Q: What does SevenNet-l3i5 (machine-learned potential) give for monoclinic TaNbWSe4S2 (Cm) (remark: doubtful: it includes the strain energy of another functional's geometry)?
A: The energy of mixing from TaNbWS6 and TaNbWSe6 in the Cm structure is 4.007 meV/atom.